| Compound | Method | Remark | Result |
|---|---|---|---|
| WSe2, doped with 10^19.9 cm⁻³ Nb, grown at 500 °C with anion share 0.6 | VASP (PBEsol with hybrid band edges) | - | log10 of the p-type carrier density in 1/cm³ 19.13; acceptor binding energy 0.139 eV; dopant chemical potential relative to saturation -0.176 eV |
| Si, doped with 10^18.9 cm⁻³ B, grown at 1200 °C | VASP (PBEsol with hybrid band edges) | - | log10 of the p-type carrier density in 1/cm³ 18.90; log10 of the compensating charge concentration in cm⁻³ 13; dopant chemical potential relative to saturation -0.466 eV |
| Tl-doped Si (10^16 cm⁻³) grown at 1200 °C | Our DFT code (r²SCAN) | - | log10 of the p-type carrier density in 1/cm³ 15.94; acceptor binding energy 0.122 eV |
| GaSe, doped with 10^18 cm⁻³ Cd, grown at 900 °C with anion share 0.75 | VASP (PBEsol with hybrid band edges) | - | log10 of the p-type carrier density in 1/cm³ 16.09; acceptor binding energy 0.177 eV; log10 of the solubility limit in cm⁻³ 18.36; dopant chemical potential relative to saturation -0.154 eV |
| GaAs–GaP alloy (42% GaP) doped with Zn to 10^19.3 cm⁻³, grown at 1000 °C, anion share 0.6 and a hydrogen partial pressure of 10^−1 bar, with a post-growth anneal at 475 °C | VASP (PBEsol with hybrid band edges) | - | log10 of the p-type carrier density in 1/cm³ 19.29; acceptor binding energy 0.0319 eV; dopant chemical potential relative to saturation -0.383 eV |
| GaAs:Be ([Be] = 10^18.33 cm⁻³, growth temperature 500 °C, anion share 0.5) | VASP (PBEsol with hybrid band edges) | - | log10 of the p-type carrier density in 1/cm³ 18.33; acceptor binding energy 0.0202 eV; log10 of the compensating charge concentration in cm⁻³ 12.67; dopant chemical potential relative to saturation -0.290 eV |
| SnSe:Na ([Na] = 10^19.9 cm⁻³, growth temperature 700 °C, anion share 1) | VASP (PBEsol with hybrid band edges) | - | log10 of the p-type carrier density in 1/cm³ 19.98; log10 of the compensating charge concentration in cm⁻³ 16.3; log10 of the solubility limit in cm⁻³ 20.44; dopant chemical potential relative to saturation -0.236 eV |
| BAs:Be ([Be] = 10^18.65 cm⁻³, growth temperature 900 °C, anion share 0.24) | VASP (PBEsol with hybrid band edges) | - | log10 of the p-type carrier density in 1/cm³ 18.65; acceptor binding energy 0.0474 eV; log10 of the solubility limit in cm⁻³ 19.22; dopant chemical potential relative to saturation -0.269 eV |
| CuI, doped with 10^16.5 cm⁻³ Zn, grown at 200 °C with anion share 0.7 | VASP (PBEsol with hybrid band edges) | - | log10 of the p-type carrier density in 1/cm³ 18.55; acceptor binding energy 0.150 eV |
| InP:Mg ([Mg] = 10^17.3 cm⁻³, growth temperature 950 °C, anion share 0) | HSE (33% exact exchange) defect energies in mass action | - | log10 of the p-type carrier density in 1/cm³ 17.23 |
| 4H-SiC, doped with 10^20.25 cm⁻³ Al, grown at 1900 °C with anion share 1 and 10^−1 bar of hydrogen | VASP (PBEsol with hybrid band edges) | hydrogen from H2 or its compound with the anion, whichever gives it the lower chemical potential | log10 of the p-type carrier density in 1/cm³ 17.79; acceptor binding energy 0.354 eV; dopant chemical potential relative to saturation 0.198 eV |
| GaAs–40% GaP solid solution with 10^17.9 cm⁻³ Be doping, grown at 600 °C (anion share 0.7) | Our DFT code (r²SCAN) | - | log10 of the p-type carrier density in 1/cm³ 17.83; acceptor binding energy 0.0278 eV; dopant chemical potential relative to saturation -0.676 eV |
| MoSe2:Nb ([Nb] = 10^19.3 cm⁻³, growth temperature 1100 °C, anion share 1) | VASP (PBEsol) | - | log10 of the p-type carrier density in 1/cm³ 18.85; acceptor binding energy 0.0840 eV; log10 of the solubility limit in cm⁻³ 20.87; dopant chemical potential relative to saturation -0.809 eV |
| carbon-doped GaP with a dopant concentration of 10^17.7 cm⁻³, annealed at 500 °C after growth at 700 °C, an anion share of 0.2 and a hydrogen pressure of 10^−2 bar | VASP (PBEsol with hybrid band edges) | - | log10 of the p-type carrier density in 1/cm³ 17.49; acceptor binding energy 0.0392 eV; dopant chemical potential relative to saturation 1.17 eV |
| GaSb–AlSb alloy (40% AlSb) doped with Be to 10^17.3 cm⁻³, grown at 450 °C, anion share 0.65 and a hydrogen partial pressure of 10^−3 bar, with a post-growth anneal at 350 °C | VASP (PBEsol with hybrid band edges) | - | log10 of the p-type carrier density in 1/cm³ 17.26; log10 of the compensating charge concentration in cm⁻³ 12.54; dopant chemical potential relative to saturation -0.473 eV |
| AlSb, doped with 10^19 cm⁻³ Ge, grown at 900 °C with anion share 0.5 | VASP (PBEsol with hybrid band edges) | - | log10 of the p-type carrier density in 1/cm³ 18.80; log10 of the solubility limit in cm⁻³ 20.15; dopant chemical potential relative to saturation -0.295 eV |
| SnS:Na ([Na] = 10^19.55 cm⁻³, growth temperature 550 °C, anion share 1) | HSE (33% exact exchange) defect energies in mass action | - | log10 of the p-type carrier density in 1/cm³ 19.60; log10 of the compensating charge concentration in cm⁻³ 15.28; dopant chemical potential relative to saturation -0.120 eV |
| 4H-SiC, doped with 10^19 cm⁻³ Al, grown at 2200 °C with anion share 1 and 10^−1 bar of hydrogen | VASP (PBEsol with hybrid band edges) | hydrogen from H2 or its compound with the anion, whichever gives it the lower chemical potential | log10 of the p-type carrier density in 1/cm³ 16.63; acceptor binding energy 0.354 eV; log10 of the compensating charge concentration in cm⁻³ 15.56; dopant chemical potential relative to saturation -1.12 eV |
| Si, doped with 10^20 cm⁻³ Ga and 10^18.8 cm⁻³ P, grown at 900 °C | VASP (PBEsol with hybrid band edges) | - | log10 of the p-type carrier density in 1/cm³ 19.97; log10 of the solubility limit in cm⁻³ 19.54; dopant chemical potential relative to saturation 0.240 eV |
| WS2:Ta ([Ta] = 10^20.35 cm⁻³, growth temperature 1100 °C, anion share 0) | Our DFT code (r²SCAN) | - | log10 of the p-type carrier density in 1/cm³ 20.35; dopant chemical potential relative to saturation -0.336 eV |
| ZnTe, doped with 10^20.7 cm⁻³ Li and 10^19.5 cm⁻³ S, grown at 1000 °C with anion share 1 | VASP (PBEsol) | - | log10 of the p-type carrier density in 1/cm³ 20.37; acceptor binding energy 0.0447 eV; log10 of the compensating charge concentration in cm⁻³ 19.47; dopant chemical potential relative to saturation -0.0783 eV |
| GaAs:Zn ([Zn] = 10^19.35 cm⁻³, growth temperature 900 °C, anion share 0.55) | VASP (PBEsol with hybrid band edges) | - | log10 of the p-type carrier density in 1/cm³ 19.35; log10 of the compensating charge concentration in cm⁻³ 16.38; dopant chemical potential relative to saturation -0.379 eV |
| InSe:Cd ([Cd] = 10^17.1 cm⁻³, growth temperature 650 °C, anion share 1) | Our DFT code (r²SCAN) | - | log10 of the p-type carrier density in 1/cm³ 17.03; log10 of the compensating charge concentration in cm⁻³ 14.8; log10 of the solubility limit in cm⁻³ 17.59; dopant chemical potential relative to saturation -0.0990 eV |
| (As, In)-codoped ZnTe (10^20.6 and 10^20.5 cm⁻³, respectively) grown at 1000 °C, an anion share of 0.25 and a hydrogen partial pressure of 10^0 bar | VASP (PBEsol) | - | log10 of the p-type carrier density in 1/cm³ 19.91; log10 of the solubility limit in cm⁻³ 20.78; dopant chemical potential relative to saturation -0.185 eV |
| GaSb:Be ([Be] = 10^20.5 cm⁻³, growth temperature 700 °C, anion share 0.85) | Our DFT code (r²SCAN) | - | log10 of the p-type carrier density in 1/cm³ 20.50; log10 of the solubility limit in cm⁻³ 20.61 |
| MoTe2:Nb ([Nb] = 10^20.32 cm⁻³, growth temperature 800 °C, anion share 0.05) | Our DFT code (r²SCAN) | - | log10 of the p-type carrier density in 1/cm³ 20.32; acceptor binding energy 0.0649 eV; log10 of the solubility limit in cm⁻³ 21.07; dopant chemical potential relative to saturation -0.342 eV |
| GaAs-based mixed crystal with 20% InAs and dopant densities of 10^20.6 beryllium and 10^19.7 selenium atoms per cm³, grown with anion share 0.65 at 900 °C | VASP (PBEsol with hybrid band edges) | - | log10 of the p-type carrier density in 1/cm³ 20.17; acceptor binding energy 0.0191 eV; log10 of the compensating charge concentration in cm⁻³ 19.97; dopant chemical potential relative to saturation 0.0695 eV |
| CuScO2:Mg (N_Mg = 10^16 cm⁻³, T_growth = 685 °C, anion share = 0, Cu share = 0.5) | VASP (PBEsol with hybrid band edges) | - | log10 of the p-type carrier density in 1/cm³ 16.92; log10 of the compensating charge concentration in cm⁻³ 15.99; log10 of the solubility limit in cm⁻³ 19.16; dopant chemical potential relative to saturation -0.890 eV |
| MoS2:Nb ([Nb] = 10^19.8 cm⁻³, growth temperature 1100 °C, anion share 0.85) | Our DFT code (r²SCAN) | - | log10 of the p-type carrier density in 1/cm³ 19.80; acceptor binding energy 0.0980 eV; log10 of the solubility limit in cm⁻³ 20.89; dopant chemical potential relative to saturation -0.710 eV |
| Si:Ga,Sn grown at 1200 °C with [Ga] = 10^20.16 cm⁻³ and [Sn] = 10^20.1 cm⁻³ | VASP (PBEsol with hybrid band edges) | - | log10 of the p-type carrier density in 1/cm³ 20.16; dopant chemical potential relative to saturation 0.0687 eV |
| crystal of GaP with beryllium doping of 10^17.9 per cm³, thermally annealed at 375 °C following 725 °C growth at anion share 0 under hydrogen at 10^−1.5 bar | VASP (PBEsol with hybrid band edges) | - | log10 of the p-type carrier density in 1/cm³ 17.81; log10 of the compensating charge concentration in cm⁻³ 16.02; dopant chemical potential relative to saturation -0.212 eV |
| GaAs–AlAs alloy (30% AlAs) doped with Zn to 10^19.4 cm⁻³, grown at 900 °C, anion share 0.6 and a hydrogen partial pressure of 10^−1 bar, with a post-growth anneal at 400 °C | VASP (PBEsol with hybrid band edges) | - | log10 of the p-type carrier density in 1/cm³ 19.40; log10 of the compensating charge concentration in cm⁻³ 17.24; log10 of the solubility limit in cm⁻³ 20.02; dopant chemical potential relative to saturation -0.231 eV |